one W atom on free-standing monolayer 1H-MoS2 with Re in place of one Mo, where it lands | r2SCAN+rVV10 | total magnetic moment: 1 Bohr magnetons
gas-phase electron-impact dissociative ionization GeH2(OH) + e⁻ → GeH2⁺ (weakly bound complex) + OH + 2e⁻ | ωB97M-V//ωB97X-D3(BJ) (remark: not checked against measurements) | reaction threshold energy from thermochemistry at 0 K: 11.81 eV
NH2O⁻-mediated Si–N bond breaking in the Si(NH2)2(OH)-NHSiH3 cluster model of silicon nitride in water, 3 further explicit waters, etchant at 1 mol/L, associative path | r2SCAN-D4/SMD//B3LYP-D4 (remark: this method missed its lab check; ωB97M-V's Si-N barriers are far below those from measured etch rates) | Gibbs free energy of activation ΔG‡ at 25 °C for the greatest climb from the reactants or any previously reached minimum: 58.3 kJ mol⁻¹ | log10 of the pseudo-first-order Eyring rate constant per bond in s⁻¹ at 25 °C and 1 mol/L etchant: 2.6
the gas-phase dissociative electron attachment e⁻ + PdCl → Pd⁻ + Cl | ωB97M-V//ωB97X-D3(BJ) (remark: not checked against measurements) | reaction threshold energy from thermochemistry at 0 K: 2.60 eV
indium gallium zinc oxide (InGaZnO4) (#10), O_i defect, Ga and Zn ordered in rows, charge -1, spin 1/2, about Cs symmetry, nucleus: O with 1 Ga at 1.96 Å and 3 In at 2.12 to 2.34 Å, 4.45 Å from the atom with the most spin | DD-PBE0 on HSE06 geometries (remark: this charge is never the stable one; the state is in doubt) | ¹⁷O Fermi contact term: -26.4 MHz | anisotropic part b of the ¹⁷O hyperfine interaction (A∥ = a_iso + 2b): -10.5 MHz | oxygen-17 quadrupole coupling constant (QCC): 1.48 MHz | spin-up minus spin-down electron count in the atom's Voronoi cell: 0.059 electrons
amorphous In-Ga-Zn oxide (In:Ga:Zn = 1:2:1), O atom (bonded to 1 In and 2 Ga at 1.89 to 2.13 Å), defect-free, quenched sample 4 | r2SCAN with semicore states (remark: such values missed their lab check; a learned potential made the glass) | C_Q (e²qQ/h) of ¹⁷O: 5.77 MHz
gas-phase reaction Ir(iPr-amd)(cod) + NH3 → Ir(NH2)(cod) + HiPr-amd, cod: 1,5-cyclooctadiene, iPr-amd: N,N'-diisopropylacetamidinato | PBE0-D3(BJ) | magnitude of the imaginary frequency at the transition state: 1117 cm^-1 | breaking N-H bond length in the transition state: 1.267 Å | breaking Ir-N bond length in the transition state: 3.099 Å | internuclear distance of the partially formed N-H bond in the activated complex: 1.295 Å | internuclear distance of the partially formed Ir-N bond in the activated complex: 2.067 Å
elementary step SiH3OH* + * → SiH3* + OH* on W(110) | harmonic transition-state theory on r2SCAN+rVV10//rev-vdW-DF2 (remark: the same calculation in rev-vdW-DF2 missed its lab check on barriers; it probably has a faster way to split) | log10(k_f/s⁻¹) at 200 °C: 5.6 | log10(k_f/s⁻¹) at 300 °C: 6.8 | log10(k_f/s⁻¹) at 400 °C: 7.6 | log10 of the reverse reaction rate per site in s⁻¹ at unit coverages and 300 °C: 5.7 | log10 of the reactive sticking coefficient at 300 °C: 0.0
splitting of the Si–O linkage of Si(NHSiH3)(OSiH3)(OH)-OSiH3 (a molecular model of silicon oxynitride) by a molecule of H3PO4 in aqueous media, 3 further explicit waters, etchant at 1 mol/L, associative path | LC-ωPBE-D3(BJ)/SMD//B3LYP-D4 (remark: this method missed its lab check) | Gibbs free energy of activation ΔG‡ at 25 °C for the greatest climb from the reactants or any previously reached minimum: 69.7 kJ mol⁻¹ | log10 of the pseudo-first-order Eyring rate constant per bond in s⁻¹ at 25 °C and 1 mol/L etchant: 0.6
low quartz (silicon(IV) oxide), H_i–H_i complex, charge -1, spin 1/2, about C2 symmetry | PBEsol on HSE06 geometries (remark: this charge is never the stable one) | total net spin on hydrogen atoms: 0.76 electrons | total net spin on oxygen atoms: 0.17 electrons | total net spin on silicon atoms: 0.07 electrons
a-InGaZnO (In:Ga:Zn = 5:1:3), O atom (bonded to 1 In and 3 Zn; 3.67 Å from the defect) at an O vacancy (charge +2; the missing O was bonded to 3 In; nearest metals In at 2.3 Å, In at 2.6 Å, In at 2.6 Å, Zn at 2.9 Å and In at 2.9 Å) | LAK on r2SCAN geometries (remark: such values missed their lab check; a learned potential made the glass) | C_Q (e²qQ/h) of ¹⁷O: 2.85 MHz
(001)-oriented polar orthorhombic Hf0.5Zr0.5O2 (space group Pca2_1) between short-circuited titanium-terminated TiN(111) electrodes, 8 cation planes thick, ordered alloy, rock-salt TiN strained to fit the film, abrupt single-domain model, polarization counted from cubic fluorite, with 1 O removed for each outermost cation at its top interface, polarized away from the top interface | LDA on r2SCAN+rVV10 geometries (remark: not checked against measurements; the film became distorted at an interface; the reference film became distorted at an interface) | Δ(E_CBM − E_F) at the top interface relative to the stoichiometric termination: 0.18 eV
cobalt metal (Co) (#194), suspended (10-10)-oriented film, 1.06 nm in thickness,, 10 atomic layers, both faces Co-terminated and cut 0.71 Å above the next layer, 300 K, current along [0001] | RPBE on rescaled PBEsol geometries (remark: not checked against measurements) | Sharvin conductance per unit width: 13.9 G₀/nm | ballistic conductance per unit area: 0.991 ×10¹⁵ S/m² | bulk-normalized ballistic conductance per area: 0.742 | (σ/τ)/(σ/τ)_bulk at equal constant τ: 0.679 | majority-spin fraction of the ballistic conductance: 40 %
polar orthorhombic (Pca21) ZrO2 with Ni on 6.25% of the cation sites and compensating vacancies on 3.12% of the O sites, stress-free, one quasi-random Zr30Ni2O62 cell, uniform polarization reversal with oxygen crossing the cation planes, through Pbcm | DFT-PBEsol (remark: the same calculation in r2SCAN+rVV10 missed its lab check; real films switch at far lower fields) | forward intrinsic coercive field (maximum-slope estimate from the switching path): 23.6 MV/cm | intrinsic coercive field for backward switching, from the steepest slope of the energy path: 10.5 MV/cm
N occupying the oxygen site in amorphous 1:1:4 In-Ga-Zn oxide, at an O site originally bonded to Zn at 1.99 Å, Zn at 2.03 Å, Zn at 2.04 Å, Zn at 2.09 Å, Fermi level at the conduction band minimum, against ½N2 and ½O2 | HSE06 (relaxed in HSE06) (remark: a learned potential made the glass; not checked against measurements, and a related check on crystals missed; one site in one model) | energy of formation for charge state +1: 5.58 eV | energy of formation for charge state 0: 4.65 eV | energy of formation for charge state -1: 3.54 eV
the gas-phase dissociative ionization e⁻ + CF2ICF2I → CF2I⁺ + CF2I + 2 e⁻, parent molecule: tetrafluoro-1,2-diiodoethane | CCSD(T)//ωB97X-D3(BJ) | reaction threshold energy from thermochemistry at 0 K: 11.76 eV
reaction Ru(CH2CHCH2)(CH2CCH2)(cod)* → Ru(CH2CHCH2)(cod)* + CH2CCH2* on Ru(0001), cod: 1,5-cyclooctadiene | rev-vdW-DF2 (remark: the barrier may be far too high, as the path may not begin at the reactant's lowest pose) | Ru-C bond length in the transition state (breaking bond): 3.10 Å | TS imaginary mode frequency with a frozen slab (absolute value): 26 cm^-1 | net charge on the adsorbate at the saddle point (Bader partitioning): -0.83 e | ZPE correction to E_a,fwd: 0.05 eV
GaCl3 adsorbed on bare NiAl(110), coverage 1.08 per nm², intact | r2SCAN+rVV10 (remark: at best metastable, as a reacted form is lower in r2SCAN+rVV10) | Bader charge on the adsorbate (net, positive for electron loss): -0.92 e | work function change upon adsorption: 0.71 eV
an adatom of O on free-standing monolayer GeS (puckered) | DFT-HSE06 (remark: the same atoms are lower as another defect; such sites, shapes and spins missed their lab check) | separation between the O atom and its closest neighbour, Ge, for q = -1: 1.78 Å | Bader charge on O (q = -1): -1.32 e | net magnetic moment from spin at q = -2: 0.0 Bohr magnetons | separation between the O atom and its closest neighbour, Ge, for q = -2: 1.81 Å | height of the O atom above the outermost atomic plane (q = -2): 0.96 Å | Bader charge on O (q = -2): -1.30 e
intermediate in the aqueous oxidation of the Si-C bond of SiF3-CH3 (a cluster model of a low-k organosilicate) by H2O2, 3 further explicit waters, etchant at 1 mol/L, multistep oxidation; at this point: adduct | ωB97M-V/SMD//B3LYP-D4 | Si–C(leaving group) Wiberg bond index: 0.78 | IAO charge on the central Si atom: 1.92 e | IAO-derived partial atomic charge on the C being displaced: -0.94 e | Wiberg bond index of the newly formed Si–O bond: 0.46
clean (100) surface of TiN, reaction Mo(NtBu)2(NMe2)2 → Mo(NtBu)2(NMe2)* + NMe2* (Mo(NtBu)2(NMe2)2 = bis(tert-butylimido)bis(dimethylamido)molybdenum) at a full inhibitor layer of ethanol (bound by EtOH → C2H5O* + ½ H2; 6.7 per nm²), 1.78 nm² cell, gas at 10 Pa | transition-state theory on r2SCAN+rVV10 (remark: not checked against measurements; from a constrained structure, not a true saddle; the final products' energy is unknown; with estimated vibrations) | log10 of the site-normalized net reaction rate in s⁻¹ at 150 °C, with competing channels neglected: -45.5 | log10 of the site-normalized net reaction rate in s⁻¹ at 250 °C, with competing channels neglected: -38.2 | log10 of the site-normalized net reaction rate in s⁻¹ at 350 °C, with competing channels neglected: -33.2
MgCl2(10-14) surface, reaction Mg(N2H4)2* + 2 Cl* → Mg vacancy + MgCl2(N2H4)2(g) at a top Mg atom (originally bonded to 5 Cl), 1.56 nm² cell | rev-vdW-DF2//r2SCAN+rVV10 (remark: not checked against measurements) | etch product desorption energy: 3.08 eV
Σ5 (210)[001] symmetric tilt GB in CsCl-type RuAl with Si on Al sites, 2.51 solute atoms per nm² | r2SCAN + Landauer transport (remark: this method missed its lab check on pure metals' clean boundaries; may not be converged) | segregation-induced change in GB specific resistance: 0.26 fΩ m² | specific resistance: 2.07 fΩ m² | mean reflection coefficient for electrons: 73.4 % | G/A (Landauer): 0.3551 ×10¹⁵ S/m²
H/Si(001)-(2×1), H-covered everywhere but the reaction site, reaction SiH3CH3(g) → SiH2CH3* + H* (dissociative adsorption; SiH2CH3 goes to the Ge atom and H to the Si atom) at the two atoms of one dimer (bare Si and bare Ge), 2.36 nm² cell | ωB97M-V//r2SCAN+rVV10 (remark: not checked against measurements) | pre-reaction adsorption energy, negative when bound: -0.60 eV | energy of the product relative to the separated reactants: -2.30 eV
α-aluminum(III) oxide (#167), V_O–Si_Al complex, charge -2, spin 1/2, about C1 symmetry, nucleus: O with 3 Al at 1.78 to 1.85 Å, 2.37 Å from the atom with the most spin | DFT-HSE06 | ¹⁷O Fermi contact term: -82.1 MHz | anisotropic part b of the ¹⁷O hyperfine interaction (A∥ = a_iso + 2b): -10.7 MHz | spin-up minus spin-down electron count in the atom's Voronoi cell: 0.081 electrons | local s-channel spin population (PAW-sphere projection): 0.009 electrons | p-projected spin magnetization within the atom's PAW sphere: 0.050 electrons
Cl-for-Al substitution at the (112)[1-10] symmetric tilt grain boundary in the θ phase CuAl2, one solute atom per 0.83 nm² | DFT-PBEsol (remark: not checked against measurements; the fracture surfaces are metastable) | Rice-Wang change in work of separation per solute atom, solute at its most stable site on either fracture surface (negative if embrittling): -2.62 eV
MoSi2 (I4/mmm), Ta on Si's site | PBEsol + defect scattering theory (remark: not checked against measurements; only the initial slope, as a whole at.% may add far less; may not be converged with the cell's size) | direction-averaged residual resistivity per atomic percent in the dilute limit: 27.7 μΩ cm per at.%
AlN with 18.8% cation-site Si doping compensated by 6.25% cation-site vacancies in the layered-hexagonal (h-BN-type) phase, layers held planar, stress-free, one quasi-random Al36Si9N48 cell | DFT-r2SCAN (remark: the same calculation in HSE06 missed its lab check) | calculated electronic band gap (counting any defect levels): 3.56 eV
gaseous Ge(iPr)Cl3, name: trichloro(isopropyl)germane | ωB97M-V//ωB97X-D3(BJ) | Cl 3p AO contribution to the excess-electron MO (optimized anion): 39 % | Ge 4s AO contribution to the excess-electron MO (optimized anion): 24 % | Ge 4p AO contribution to the excess-electron MO (optimized anion): 24 % | C 2p AO contribution to the excess-electron MO (optimized anion): 6 % | r_rms of the extra electron's orbital in the relaxed anion: 2.2 Å
hydrogen interstitial (H_i) in a-In-Ga-Zn-O with In:Ga:Zn = 3:1:2, charge +1, as a hydroxyl whose O is bonded to Ga at 1.88 Å, In at 2.24 Å, with the next O 1.51 Å from H | DFT-r2SCAN (remark: a learned potential made the glass; this method's wavenumbers just missed their lab check) | harmonic vibrational frequency of the O-H stretch: 2542 cm^-1 | length of the O–H bond: 1.025 Å | net Bader charge of H: 0.62 e
atomic S adsorbed on fluorinated monoclinic HfO2(-111), with 18.3 F per nm², coverage 0.76 per nm² | r2SCAN+rVV10 (remark: the surface is metastable, as it has a lower form; a bond of the surface opens) | shortest S(adsorbate)-Hf(surface) bond length: 2.59 Å | shortest S(adsorbate)-O(surface) bond length: 1.72 Å
gas-phase dissociative ionization e⁻ + Zr(NMe2)(OH)2 → Zr(NMe2)(OH) + OH⁺ + 2 e⁻ | B2GP-PLYP-D3(BJ)//ωB97X-D3(BJ) (remark: not checked against measurements; a ground state's spin is unsure) | reaction threshold energy from thermochemistry at 0 K: 18.72 eV